Simulation summary

Cr4IrCoSi2 [P-4m2, tetragonal]; PBEsol (remark: doubtful); bulk modulus 235 GPa
Sn4Ge2STe5 [P3m1, trigonal]; MACE-MPA-0 (machine-learned potential); bulk modulus 22 GPa
Sr2AgO2I [R-3m]; SOGGA; bulk modulus 50 GPa
Ga3BP2Sb2 [Cm]; SevenNet-l3i5 (machine-learned potential); bulk modulus 65 GPa
MgHf3N [Pm-3m]; PET-OMat-S (machine-learned potential); bulk modulus 139 GPa
MgCdTe2 [P4/mmm]; MACE-MPA-0 (machine-learned potential); bulk modulus 44 GPa
YCoGe2 [Cmcm]; MACE-MPA-0 (machine-learned potential); bulk modulus 107 GPa
Ru3Mo4 [I4/mmm]; MACE-MPA-0 (machine-learned potential) (remark: doubtful: it relaxed to a cell whose proportions differ from the given one's by over 8%); bulk modulus 266 GPa
Ta6WSi [Pm-3, cubic]; SevenNet-0 (machine-learned potential); bulk modulus 213 GPa
SrMnTeO6 [P312, trigonal]; HSE06; bulk modulus 110 GPa
TaWCo3Ni3 [Amm2, orthorhombic]; PBEsol; bulk modulus 279 GPa
La2Sn2O5Se2 [I4/mmm, tetragonal]; MACE-MPA-0+D3(BJ) (machine-learned potential); bulk modulus 81 GPa